## InAs (P42/mnm)
HSE06 results
calculated widest gap near the Fermi level: 0.481 eV
calculated gap between filled and empty levels: 0.481 eV
measured: InAs (F-43m): band gap = 0.35 eV (298 K)

## CoCr3 (Cmcm)
GGA-PBEsol results
remark: doubtful
lattice constant a: 5.591 Å
lattice constant b: 7.983 Å
lattice constant c: 3.983 Å
density: 8.031 g/cm³
mean distance to the nearest neighbour: 2.420 Å
shortest distance between two atoms: 2.419 Å

## (11-20) MgO3Zr surface (R-3), d_slab = 5.3 Å
r²SCAN results
ionization energy: 7.0 eV

## (100) GeMnPr surface (P4/nmm), d_slab = 4.0 Å
r²SCAN results
remark: doubtful: the cell isn't fully relaxed
work function: 2.6 eV